Simulation summary

ZnMn2O4 in I41/a was studied in r²SCAN+U, where its calculated minimum vertical gap between the valence and conduction bands equals 1.18 eV. Measurements on ZnMn2O4 (spinel, I41/amd) find a band gap of 1.7 eV (p-type).